First-principles data

Calculations on TaTi2S2Se4 (space group Cm, monoclinic) with DFT (LDA) yield an electronic DOS in a window of about ±0.2 eV centered on the Fermi energy of 0.465 states/eV per atom.
With DFT (r2SCAN), we obtain for intermetallic BaSrPt2Pb6 (space group Amm2, orthorhombic) (same cell size and shape as BaSrPt2Sn6) an electronic DOS in a window of about ±0.2 eV centered on the Fermi energy of 0.362 states/eV per atom.
Calculations on intermetallic BaPdAuGa (space group R3m, rhombohedral) (same cell size and shape as BaPdCuGa) with r²SCAN+SOC yield an electronic DOS in a window of about ±0.2 eV centered on the Fermi energy of 0.512 states/eV per atom.
With HSEsol, we obtain for Ni7Ga (space group I4/mmm) an electronic DOS in a window of about ±0.2 eV centered on the Fermi energy of 0.252 states/eV per atom, a spin polarization P close to the Fermi level of -4.00 % and a largest atomic spin magnetic moment of 0.979 μB.
Calculations on Hf5S4 (space group I4/m) with DFT-PBEsol (remark: doubtful) yield an electronic DOS in a window of about ±0.2 eV centered on the Fermi energy of 0.475 states/eV per atom.
Calculations on Co5In2Ni (space group R3m) with WC (remark: doubtful: the average over energy may be far from the value at the Fermi level itself, and can even change the other way) yield an electronic DOS in a window of about ±0.2 eV centered on the Fermi energy of 1.077 states/eV per atom.
With hybrid DFT (HSE06), we obtain for 1T-platinum ditelluride (biaxial ε_∥ = -2%, (0001) plane) an electronic DOS in a window of about ±0.2 eV centered on the Fermi energy of 0.281 states/eV per atom, a Fermi velocity averaged over the Fermi surface of 5.169 10⁵ m/s, a ΔE vs. the undeformed cell of 9.755 meV per atom and an average in-plane stress (tensile positive) of -2.582 GPa.
Calculations on magnesium zinc molybdenum arsenide (MgZnMo2As4) (space group P-3m1, trigonal) with DFT (LDA) yield an electronic DOS in a window of about ±0.2 eV centered on the Fermi energy of 0.358 states/eV per atom.
With AM05+SOC, we obtain for IrNi5 (space group P-62m) (+1.5% biaxial strain in the (0001) plane) an electronic DOS in a window of about ±0.2 eV centered on the Fermi energy of 1.636 states/eV per atom, a largest atomic spin magnetic moment of 0.690 μB and a largest orbital moment magnitude on any atom of 0.051 μB.
Calculations on Au3Cu (space group Pmmn) (+0.8% biaxial strain in the (001) plane) with DFT-PBEsol yield an electronic DOS in a window of about ±0.2 eV centered on the Fermi energy of 0.315 states/eV per atom, a ΔE vs. the undeformed cell of 1.386 meV per atom and an average in-plane stress (tensile positive) of 1.391 GPa.
Calculations on intermetallic Fe3Al2Sn (space group P-3m1, trigonal) with WC yield an electronic DOS in a window of about ±0.2 eV centered on the Fermi energy of 1.045 states/eV per atom, a spin polarization P close to the Fermi level of -47.32 % and a largest atomic spin magnetic moment of 0.393 μB.
With DFT (r2SCAN), we obtain for intermetallic Hf5TaAg2 (space group P-4m2, tetragonal) (uniaxial strain ∥ [001]: -1.2%) an electronic DOS in a window of about ±0.2 eV centered on the Fermi energy of 0.877 states/eV per atom, a ΔE vs. the undeformed cell of 2.117 meV per atom and a uniaxial stress σ (positive in tension) of -2.860 GPa.
With DFT-PBEsol, we obtain for intermetallic RuAl5 (space group P-3m1, trigonal) an electronic DOS in a window of about ±0.2 eV centered on the Fermi energy of 0.449 states/eV per atom, an arithmetic mean of the Voigt and Reuss shear moduli of 55.94 GPa, a Hill Young's modulus E_H of 142.4 GPa, a single-crystal elastic constant C11 of 190.9 GPa, a single-crystal elastic constant C12 of 53.41 GPa and a single-crystal elastic constant C13 of 65.74 GPa.
With DFT (r2SCAN), we obtain for YScTi2V2Ir4 (space group C222, orthorhombic) (biaxial ε_∥ = -3%, (001) plane) an electronic DOS in a window of about ±0.2 eV centered on the Fermi energy of 0.605 states/eV per atom, a ΔE vs. the undeformed cell of 25.93 meV per atom and an average in-plane stress (tensile positive) of -7.844 GPa.
With r²SCAN+rVV10, we obtain for intermetallic Ta2Co2Al (space group P4/mbm, tetragonal) an electronic DOS in a window of about ±0.2 eV centered on the Fermi energy of 0.589 states/eV per atom.
Calculations on PtSnMoS6 (space group P3m1) with hybrid DFT (HSE06) yield an electronic DOS in a window of about ±0.2 eV centered on the Fermi energy of 0.100 states/eV per atom.
Calculations on calcium ruthenium carbide (CaRuC) (space group P4/nmm, tetragonal) with AM05 yield an electronic DOS in a window of about ±0.2 eV centered on the Fermi energy of 0.452 states/eV per atom.
Calculations on barium mercury silicide (BaHgSi) (space group P6_3/mmc, hexagonal) with rMS-RPBEl yield an electronic DOS in a window of about ±0.2 eV centered on the Fermi energy of 0.287 states/eV per atom.
With MGGAC, we obtain for TlKIn2O2 (space group Cm) (at 6 GPa) an electronic DOS in a window of about ±0.2 eV centered on the Fermi energy of 0.104 states/eV per atom.
Calculations on MnIr3Pd (space group Imm2) (on the lattice of MnCo3Pd) with DFT (LDA) yield an electronic DOS in a window of about ±0.2 eV centered on the Fermi energy of 0.885 states/eV per atom.
With MS2, we obtain for cadmium niobium fluoride (CdNbF6) (space group Fm-3m, cubic) (same cell size and shape as PbNbF6) (remark: doubtful: the average over energy may be far from the value at the Fermi level itself, and can even change the other way) an electronic DOS in a window of about ±0.2 eV centered on the Fermi energy of 0.922 states/eV per atom.
With SOGGA11, we obtain for intermetallic Pt2Cu3Al2 (space group R3m, rhombohedral) an electronic DOS in a window of about ±0.2 eV centered on the Fermi energy of 0.420 states/eV per atom.
Calculations on cesium hafnium bromide (CsHfBr3) (space group P6_3/mmc, hexagonal) with DFT-PBEsol yield an electronic DOS in a window of about ±0.2 eV centered on the Fermi energy of 0.530 states/eV per atom.
Calculations on CuZrP2 (space group P4/nmm) (at 3 GPa) with r²SCAN+D3(BJ)-ATM yield an electronic DOS in a window of about ±0.2 eV centered on the Fermi energy of 0.305 states/eV per atom.